DFT results

compound, symmetry, theory, remark, formation energy [eV per atom]
Ba4Sr6PdPt, C2/m, r2SCAN, -, -0.3
hexagonal Zr2TaB6, #191, r2SCAN, -, -0.9
trigonal KSnAs, #156, HSE06, -, -0.4
tetragonal Ca2AgGa, #123, LDA, -, -0.4
Ge2SeTe, I-42d, WC, doubtful: it includes the strain energy of another functional's geometry, 0.1
rhombohedral Cd5S2Se3, #166, r2SCAN+SOC, doubtful: it includes the strain energy of another functional's geometry, -0.7
TaTi2InB, P4/mmm, AM05, -, -0.3
rhombohedral CoCuAl4, #166, optB86b-vdW, -, -0.3
tetragonal Y2HfN3, #139, revTPSS, -, -1.8
trigonal SrPb2S3, #164, SCAN+rVV10, -, -1.2
hexagonal TaAlB4, #191, PBEsol, -, -0.4
CaMgRh2C2, Fmmm, LDA, doubtful: it includes the strain energy of another functional's geometry, 0.1
tetragonal Zn5Se2Te3, #119, PBEsol, -, -0.5
rhombohedral CsAcTeSe, #160, AM05, -, -1.6
tetragonal CaCu2Ag2, #139, MS2, doubtful: it includes the strain energy of another functional's geometry, 0.0
tetragonal In3AsSb2, #115, optB88-vdW, doubtful: it includes the strain energy of another functional's geometry, -0.1